Computed values

- β-Si3N4(0001) with 6.0 NH2 and 6.0 NH per nm², surface N atom (bonded to 2 H and Si, and to Hf of the adsorbate; 0.1 Å above the adsorbate-free surface's top heavy atom) beside the adsorbed product of the step N-Hf(NH2)2(NEtMe)* + NH3 → N-Hf(NH2)3* + HNEtMe (earlier: Hf(NEtMe)4 binds at N-H and loses NEtMe as HNEtMe, then NH3 replaces the grafted group's NEtMe with NH2, releasing HNEtMe (twice)), coverage 0.67 per nm²: r²SCAN ΔSCF on r²SCAN+rVV10 geometries (remark: its lab check passed, but had no case like this; the product may have lower forms) N 1s core ionization energy (relative to the vacuum level of the surface with no adsorbate, calibrated using one experimental peak) 402.73 eV, N 1s CLS relative to the substrate component 2.31 eV, initial-state component of the N 1s binding energy shift with respect to the substrate line 1.50 eV, final-state contribution to the N 1s core-level shift relative to the substrate peak 0.81 eV
- α-cristobalite SiO2(101) with 4.9 single silanols per nm², N atom (in C8H23HfN4; bonded to N, 2 C and Hf) of the adsorbed product of the step O-Hf(NEtMe)3* + Me2NNH2 → O-Hf(NEtMe)2(NHNMe2)* + HNEtMe (earlier: Hf(NEtMe)4 binds at O-H and loses NEtMe as HNEtMe), coverage 0.61 per nm²: PBEsol ΔSCF on r²SCAN+rVV10 geometries (remark: its lab check passed, but had no case like this; the product may have lower forms) N 1s core ionization energy (relative to the vacuum level of the surface with no adsorbate, calibrated using one experimental peak) 405.94 eV